First-principles data

Crystal; Case; Functional; Bader partial charge on the reacting Ti atom in the transition-state structure [e]; Bader partial charge on the reacting C atom in the transition-state structure [e]; Bader partial charge on the reacting S atom in the transition-state structure [e]
clean (100) surface of TiN; "reaction 2 C2H5S* → C4H10S* + S* at a full inhibitor layer of ethanethiol (bound by EtSH → C2H5S* + ½ H2; 5.0 per nm²), 1.78 nm² cell"; r2SCAN+rVV10; 1.88; -0.06; -0.80